Computed values

Ba3Cr2MoO9 (space group P63/mmc), (10-12) slab, half a plane of Ba termination above BaO2
functional: r2SCAN+U
occupied surface-state level above the bulk VBM: 0.25 eV
energy of the lowest unoccupied surface state below the CBM: 0.17 eV
scalar surface stress ½ Tr f (positive if tensile): 0.3 N/m

trizinc diborate (Zn3(BO3)2) (space group P-1), (001) slab, O termination above ZnB
functional: r2SCAN
occupied surface-state level above the bulk VBM: 0.33 eV
scalar surface stress ½ Tr f (positive if tensile): -1.1 N/m

Sr3ZnO4 (space group Cmmm), (201) slab, O termination above Sr3ZnO2
functional: r2SCAN
occupied surface-state level above the bulk VBM: 0.48 eV
scalar surface stress ½ Tr f (positive if tensile): 1.2 N/m

hexagonal dilithium peroxide, (10-12) slab, O termination above Li
functional: r2SCAN
occupied surface-state level above the bulk VBM: 0.92 eV
scalar surface stress ½ Tr f (positive if tensile): -0.2 N/m

ferroelectric strontium bismuth tantalum oxide, (110) slab, O termination above BiO and TaO
functional: r2SCAN
occupied surface-state level above the bulk VBM: 0.32 eV
scalar surface stress ½ Tr f (positive if tensile): -0.2 N/m

Sr2LaTa3O11 (space group Immm), (100) surface, ending in Sr2LaTa3O11 over Sr2LaTa3O11
functional: r2SCAN
occupied surface-state level above the bulk VBM: 0.43 eV
energy of the lowest unoccupied surface state below the CBM: 0.60 eV
scalar surface stress ½ Tr f (positive if tensile): 1.5 N/m

Cd4TeSe3 (space group P-43m), (210) slab, half a plane of Se termination above Cd
functional: r2SCAN+rVV10
occupied surface-state level above the bulk VBM: 0.83 eV
scalar surface stress ½ Tr f (positive if tensile): 0.2 N/m

Al2SiO4F2 (space group Pnma), (010) slab, F termination above AlO
functional: r2SCAN
occupied surface-state level above the bulk VBM: 0.28 eV
energy of the lowest unoccupied surface state below the CBM: 0.11 eV
scalar surface stress ½ Tr f (positive if tensile): 0.3 N/m

Mn(OH)Cl (space group Pnma), (100) slab, Cl (out of OHCl) termination above Mn, OH (out of OHCl), OHCl, Mn, Mn, OHCl and OHCl
functional: r2SCAN+U+rVV10
occupied surface-state level above the bulk VBM: 0.86 eV
energy of the lowest unoccupied surface state below the CBM: 0.15 eV
scalar surface stress ½ Tr f (positive if tensile): 0.6 N/m

dipotassium hexafluoromanganate (K2MnF6) (space group Fm-3m), (331) slab, half a plane of F termination above half a plane of KF, half a plane of Mn, half a plane of KF, 2 F, half a plane of F and KF
functional: r2SCAN+U
occupied surface-state level above the bulk VBM: 0.53 eV
scalar surface stress ½ Tr f (positive if tensile): 0.1 N/m

LiCoF4 (space group P21/c), (001) slab, F termination above F and LiCo
functional: r2SCAN+U
occupied surface-state level above the bulk VBM: 0.51 eV
scalar surface stress ½ Tr f (positive if tensile): 0.5 N/m

double perovskite LiLa2SbO6, (10-1) slab, O termination above O and O
functional: r2SCAN
occupied surface-state level above the bulk VBM: 0.41 eV
energy of the lowest unoccupied surface state below the CBM: 1.49 eV
scalar surface stress ½ Tr f (positive if tensile): 0.6 N/m

Gd3CuO6 (space group P-1), (1-10) slab, O termination above O and O
functional: r2SCAN
occupied surface-state level above the bulk VBM: 0.13 eV
scalar surface stress ½ Tr f (positive if tensile): 1.4 N/m

SrVF5 (space group P21/c), (001) slab, F termination above F and F
functional: r2SCAN+U
occupied surface-state level above the bulk VBM: 0.19 eV
scalar surface stress ½ Tr f (positive if tensile): 0.6 N/m

Sr(SCN)2 (space group C2/c), (100) surface, ending in S over C
functional: r2SCAN
occupied surface-state level above the bulk VBM: 0.20 eV
scalar surface stress ½ Tr f (positive if tensile): 0.6 N/m

NaCu(SO4)F (space group C2/c), (110) slab, O termination above Na
functional: r2SCAN
occupied surface-state level above the bulk VBM: 0.35 eV
scalar surface stress ½ Tr f (positive if tensile): 0.7 N/m